Simulation summary

crystal  system  method  remark  harmonic free energy of adsorption at 10 Pa (200 °C) [eV]  harmonic free energy of adsorption at 10 Pa (300 °C) [eV]  harmonic free energy of adsorption at 10 Pa (400 °C) [eV]
BF<sub>3</sub>/Mo(321)  -  r2SCAN+rVV10//rev-vdW-DF2  the same calculation in rev-vdW-DF2 missed its lab check on binding energies  0.12  0.36  0.59
SiI<sub>3</sub>CH<sub>2</sub>CHCH<sub>2</sub> adsorbed on Si-terminated IrSi(011) (axes b < a < c)  -  r2SCAN+rVV10//rev-vdW-DF2  the same calculation in rev-vdW-DF2 missed its lab check on binding energies  -0.35  -0.02  0.31
Al(CH<sub>3</sub>)BrCl adsorbed on the Al/Sc-terminated Al<sub>3</sub>Sc(111) surface  -  RPBE//rev-vdW-DF2  the same calculation in rev-vdW-DF2 missed its lab check on binding energies; some starts fell apart, so it may be short-lived  0.41  0.68  0.93
adsorbed cyclo[C(CH<sub>3</sub>)CH<sub>2</sub>CH<sub>2</sub>CH<sub>2</sub>CH] on the Si-terminated PtSi(011) surface (axes b < a < c)  -  rev-vdW-DF2  this method missed its lab check on binding energies  -0.35  -0.06  0.23
SiCl<sub>3</sub>N(CH<sub>3</sub>)<sub>2</sub> adsorbed on the Ni/Si-terminated NiSi(111) surface  -  r2SCAN+rVV10//rev-vdW-DF2  the same calculation in rev-vdW-DF2 missed its lab check on binding energies  0.59  0.88  1.17
CH<sub>3</sub>Cl on Si-terminated RhSi(011) in the MnP structure, indexed with b < a < c  -  optB88-vdW//rev-vdW-DF2  the same calculation in rev-vdW-DF2 missed its lab check on binding energies  0.58  0.78  0.98
AlH(N(CH3)2)2 adsorbed on Al-terminated θ-CuAl2(001)  -  rev-vdW-DF2  this method missed its lab check on binding energies  -1.08  -0.77  -0.45
Ir(CH<sub>2</sub>CHCH<sub>2</sub>)(CO)<sub>3</sub>/Ir(211)  -  RPBE//rev-vdW-DF2  the same calculation in rev-vdW-DF2 missed its lab check on binding energies; some starts fell apart, so it may be short-lived  -0.18  0.14  0.47
TiCl<sub>4</sub> adsorbed on an aluminum-terminated γ-TiAl(110) slab  -  r2SCAN+rVV10//rev-vdW-DF2  the same calculation in rev-vdW-DF2 missed its lab check on binding energies; the slab's lower magnetic state isn't used  -1.28  -1.01  -0.75
SiH<sub>2</sub>Cl<sub>2</sub>/Cu(111)  -  rev-vdW-DF2  this method missed its lab check on binding energies  0.73  0.98  1.23
SiH4 adsorbed on Si-terminated ZrSi2(021) (axes c < a < b)  -  rev-vdW-DF2  this method missed its lab check on binding energies  0.70  0.91  1.11
MoF6 adsorbed on Mo/N-terminated β-Mo2N(001)  -  optB88-vdW//rev-vdW-DF2  the same calculation in rev-vdW-DF2 missed its lab check on binding energies  -2.79  -2.53  -2.28
SiCl2 adsorbed on Si-terminated CoSi2(111)  -  r2SCAN+rVV10//rev-vdW-DF2  the same calculation in rev-vdW-DF2 missed its lab check on binding energies  -1.43  -1.18  -0.92
RuF3* on Ru(0001)  -  r2SCAN+rVV10//rev-vdW-DF2  the same calculation in rev-vdW-DF2 missed its lab check on binding energies; some starts fell apart, so it may be short-lived  -3.03  -2.72  -2.42
MeCpH adsorbed on Pt(111)  MeCpH: 1-methylcyclopentadiene  optB88-vdW//rev-vdW-DF2  the same calculation in rev-vdW-DF2 missed its lab check on binding energies  -0.83  -0.53  -0.22
SiH<sub>3</sub>F adsorbed on Ru/Si-terminated CsCl-type RuSi(110)  -  rev-vdW-DF2  this method missed its lab check on binding energies; some starts fell apart, so it may be short-lived  -0.47  -0.22  0.03
adsorbed atomic F on Si-terminated Mo<sub>5</sub>Si<sub>3</sub>(110)  -  optB88-vdW//rev-vdW-DF2  the same calculation in rev-vdW-DF2 missed its lab check on binding energies  -4.01  -3.80  -3.59
SiF<sub>4</sub> on Si-terminated hexagonal MoSi<sub>2</sub>(10-11)  -  optB88-vdW//rev-vdW-DF2  the same calculation in rev-vdW-DF2 missed its lab check on binding energies  0.78  0.99  1.19
Ru(tmm)(CO)3 adsorbed on Al-terminated RuAl(100)  tmm: trimethylenemethane  r2SCAN+rVV10//rev-vdW-DF2  the same calculation in rev-vdW-DF2 missed its lab check on binding energies  -0.18  0.11  0.39
SiCl<sub>3</sub>F adsorbed on the silicon-terminated (021) face of the C49 polymorph of TiSi<sub>2</sub> (a axis shortest, b axis longest)  -  r2SCAN+rVV10//rev-vdW-DF2  the same calculation in rev-vdW-DF2 missed its lab check on binding energies  0.86  1.10  1.33
HMe-amd adsorbed on Ni-terminated δ-Ni2Si(100) (axes b < a < c)  HMe-amd: N,N'-dimethylacetamidine  optB88-vdW//rev-vdW-DF2  the same calculation in rev-vdW-DF2 missed its lab check on binding energies  -0.53  -0.23  0.06
Al(C2H5)3 adsorbed on Al/Co-terminated CoAl(110)  -  rev-vdW-DF2  this method missed its lab check on binding energies; some starts fell apart, so it may be short-lived  -0.27  0.02  0.30
WCl4 adsorbed on W(110)  -  RPBE//rev-vdW-DF2  the same calculation in rev-vdW-DF2 missed its lab check on binding energies  -1.87  -1.57  -1.28
CH<sub>3</sub>C(CH<sub>2</sub>)CH<sub>3</sub> surface species on an Al<sub>3</sub>Ti(110) slab with aluminum termination  -  r2SCAN+rVV10//rev-vdW-DF2  the same calculation in rev-vdW-DF2 missed its lab check on binding energies  0.60  0.83  1.06
Al(CH3CH(CH2)CH3)2F adsorbed on Al/Ni-terminated NiAl(110)  -  rev-vdW-DF2  this method missed its lab check on binding energies  -0.30  0.00  0.29
CH3Cl adsorbed on Si-terminated NiSi2(111)  -  r2SCAN+rVV10//rev-vdW-DF2  the same calculation in rev-vdW-DF2 missed its lab check on binding energies  0.74  0.94  1.13
CH3Br adsorbed on Si-terminated TiSi(210) (axes b < c < a)  -  rev-vdW-DF2  this method missed its lab check on binding energies  0.32  0.54  0.75
HMe-amd adsorbed on Sc/Si-terminated ScSi(010) (axes c < a < b)  HMe-amd: N,N'-dimethylacetamidine  r2SCAN+rVV10//rev-vdW-DF2  the same calculation in rev-vdW-DF2 missed its lab check on binding energies; the program warned about an electronic state  -0.33  -0.04  0.25
CH<sub>2</sub>CCHCCH adsorbed on the Al/Rh-terminated RhAl(110) surface  -  rev-vdW-DF2  this method missed its lab check on binding energies  -1.76  -1.43  -1.11
adsorbed C<sub>2</sub>H<sub>6</sub> species on the N-terminated (10-11) facet of ε-phase TaN  -  r2SCAN+rVV10//rev-vdW-DF2  the same calculation in rev-vdW-DF2 missed its lab check on binding energies  0.40  0.62  0.83
CH<sub>2</sub>F<sub>2</sub>/Rh(111)  -  optB88-vdW//rev-vdW-DF2  the same calculation in rev-vdW-DF2 missed its lab check on binding energies  0.76  0.97  1.17
AlH2Cp adsorbed on Al-terminated Al3Ta(110)  -  RPBE//rev-vdW-DF2  the same calculation in rev-vdW-DF2 missed its lab check on binding energies  -0.15  0.14  0.42